LaBiHf2O7 [Cc] | r2SCAN | shear modulus: 76 GPa | Young's modulus: 187 GPa
rhombohedral potassium osmium chloride KOsCl₆ [R3̄] | r2SCAN+rVV10 | shear modulus: 10 GPa | Young's modulus: 25 GPa
cubic Ir-Ga compound IrGa₂ [Fm3̄m] | r2SCAN+rVV10 | shear modulus: 29 GPa | Young's modulus: 81 GPa
tetragonal platinum protactinium selenide PtPaSe [P4/nmm] | r2SCAN+rVV10 | shear modulus: 46 GPa | Young's modulus: 122 GPa
LiBeAlO3 [R3m] | r2SCAN | shear modulus: 130 GPa | Young's modulus: 311 GPa
rhombohedral titanium cadmium carbide Ti₇Cd₃C₄ [R3̄m] | r2SCAN | shear modulus: 58 GPa | Young's modulus: 153 GPa
orthorhombic lutetium copper oxide LuCuO₃ [Pnma] | r2SCAN+U | shear modulus: 88 GPa | Young's modulus: 231 GPa
Co6Al5Ge [Cmmm] | r2SCAN | shear modulus: 121 GPa | Young's modulus: 299 GPa
CuNb3O8 [P-1] | PBEsol | shear modulus: 42 GPa | Young's modulus: 117 GPa
hexagonal strontium rhodium boride SrRh₃B₂ [P6/mmm] | r2SCAN | shear modulus: 107 GPa | Young's modulus: 272 GPa
triclinic gadolinium gold oxide GdAu₃O₆ [P1̄] | r2SCAN | shear modulus: 47 GPa | Young's modulus: 123 GPa
trigonal InTeBr [P3m1] | r2SCAN+rVV10 | shear modulus: 9 GPa | Young's modulus: 24 GPa
orthorhombic CaAlO₄B [Ccc2] | r2SCAN | shear modulus: 30 GPa | Young's modulus: 81 GPa
rhombohedral Ga₄Be₂NiLi₂NaAs₄ [R3̄m] | PBEsol | shear modulus: 35 GPa | Young's modulus: 86 GPa
tetragonal Ga₂CdSiP₄ [P4̄2m] | r2SCAN | shear modulus: 47 GPa | Young's modulus: 119 GPa
hexagonal magnesium zinc nitride Mg₂ZnN₂ [P6₃/mmc] | r2SCAN | shear modulus: 79 GPa | Young's modulus: 197 GPa